DFT results

formula  symmetry  system  method  remark  result  measured
Ni2Co3Ge  P-3m1  -  WC  -  density of states within about 0.2 eV of the Fermi level 1.433 states/eV per atom; spin polarisation near the Fermi level -62.64 %; largest spin moment on one atom 1.260 μB  -
C2 N2 Te3  Pnma  -  LDA  -  theoretical smallest direct gap 1.357 eV  -
Mo2 Se4 Sn1 Te2  P3m1  -  HSE06  -  density of states within about 0.2 eV of the Fermi level 0.114 states/eV per atom  -
In2Sb2STe5  -  sheet  PBEsol  -  formation energy -0.18 eV per atom  -
Ta6NiPt  Pm-3  -  PET-OMat-S (machine-learned potential)  -  lowest optical phonon at the zone centre (negative if imaginary) 79.74 cm⁻¹  -
Al1 Co2 Mn1  Pm-3m  -  r2SCAN+rVV10  doubtful: the average over energy may be far from the value at the Fermi level itself, and can even change the other way  density of states within about 0.4 eV of the Fermi level 0.804 states/eV per atom  -
ordered SnS1.5Te0.5  P3m1  +3% axial strain in the [1-100] direction  HSE06+D3(BJ)  -  density of states within about 0.2 eV of the Fermi level 0.162 states/eV per atom  -
Sr2LiCuP2  Pmm2  -  HISS+SOC  -  theoretical band gap 0.80 eV  -
La3AuGa5  P-62m  -  PET-OMat-S (machine-learned potential)  -  lowest optical phonon at the zone centre (negative if imaginary) 57.04 cm⁻¹  -
Hf2Pb2C  R-3m  -  r²SCAN  -  lowest optical phonon at the zone centre (negative if imaginary) 18.41 cm⁻¹  -
F2 O6 Sc1 Se2 Y1  Pm  +0.8% equibiaxial strain in (010)  HSE06+BSE  -  binding energy of the lowest direct exciton 1.278 eV; energy of the lowest bright exciton 4.017 eV; refractive index at 589 nm with excitons 1.905  -
Sc2Pd4ZnIn  R-3m  -  vdW-DF-cx  doubtful: it includes the strain energy of another functional's geometry  formation energy -0.83 eV per atom  -
C4 Ta1 V2 W1  C2/m  -  PBEsol  -  shear modulus (Hill average) 213.2 GPa; Young's modulus (Hill average) 527.9 GPa; Poisson's ratio (Hill average) 0.238; longitudinal speed of sound in a polycrystal 7.508 km/s; transverse speed of sound in a polycrystal 4.402 km/s; elastic Debye temperature 681.0 K  -
Co12Ag3Pd  P-6m2  on the lattice of Co12Cu3Pd  PBEsol  -  density of states within about 0.4 eV of the Fermi level 0.953 states/eV per atom; spin polarisation near the Fermi level -41.83 %; largest spin moment on one atom 1.523 μB  -
CoB2O4 (cobalt metaborate)  C2/c  AFM ↑↑↓↓  PBEsol  -  net magnetic moment 0.00 μB per atom  -
TaP (tantalum phosphide)  Cmcm  +2% equibiaxial strain in (001)  LDA  -  volume 15.1 Å³ per atom  -
C1 N4 Sc5  I4/m  -  PBEsol  -  lattice constant a 7.139 Å; lattice constant c 4.485 Å; density 4.254 g/cm³; mean distance to the nearest neighbour 2.218 Å  -
NbMoWReSe8  Pmm2  +1.5% biaxial strain in the (010) plane  GFN1-xTB (tight binding)  -  volume 18.9 Å³ per atom  -
chalcopyrite copper gallium sulfide  -  -  PET-MAD-S 1.6+D3(BJ) (machine-learned potential)  -  elastic constant C44 46.97 GPa; Poisson's ratio (Hill average) 0.324; longitudinal speed of sound in a polycrystal 5.317 km/s; transverse speed of sound in a polycrystal 2.715 km/s; elastic Debye temperature 343.5 K  Debye temperature 356 K (T to 0 K limit)
ordered GaTe0.5Se0.5  Ima2  +3% equibiaxial strain in (001)  LDA  -  energy relative to the unstrained cell 9.146 meV/atom; mean in-plane stress, positive in tension 1.977 GPa  -
Bi2 Ca1 Hg2 Na2  R-3m  +1% equibiaxial strain in (0001)  r²SCAN  -  volume 30.4 Å³ per atom  -
C5H2BrI2N  P21/c  -  LDA  -  formation energy 0.04 eV per atom  -
Bi1 K1 Sn1  P63mc  -  PBEsol  -  volume 37.8 Å³ per atom  -
In4 N3 P1  Cm  -  N12  -  volume 17.5 Å³ per atom  -